First-principles data

- tetragonal ordered In0.8Al0.2As (I-4m2, No. 119): MACE-MPA-0+D3(BJ) (machine-learned potential) G_VRH 23.18 GPa, E_Hill 61.89 GPa, elastic stiffness c11 101.9 GPa, elastic stiffness c12 30.24 GPa, elastic stiffness c13 54.35 GPa, elastic stiffness c33 80.41 GPa